According to r2SCAN+U, Ba4Co6F19 [C2] has a root mean square displacement (RMSD) of F along the crystallographic a axis at 298 K of 0.111 Å, a √⟨u_b²⟩ of F at 298 K of 0.113 Å and an rms vibrational amplitude of fluorine in the c direction at 298 K of 0.110 Å.